| compound | system | theory | remark | result |
|---|---|---|---|---|
| Si vacancy near the SiO2/4H-SiC interface, with SiO2 on both polar faces | 0.7 Å into the 4H-SiC from interface 1, the Si face, (0001), of 4H-SiC against SiO2, at a site bonded to 3 C + 1 O | HISS | one site in one model; the defect moves or rebonds away from this site; includes a wider rearrangement of the stack; the same calculation in HSE06 missed its lab check | Et − Ev (+2/+1), 4H-SiC 1.38 eV; Et − Ev (+1/0), 4H-SiC 2.69 eV |
| O-vacancy defect near the Al2O3–4H-SiC(0001) interface | 4.3 Å into amorphous Al2O3 from interface 2 (C face, (000-1), of 4H-SiC), site bonded to 3 Al | TASK | one site in one model; a metastable level in HSE06; not converged with the cell's size; a lower structure may be missing; the same calculation in HSE06 missed its lab check | Et − Ev (+2/+1), 4H-SiC 1.15 eV |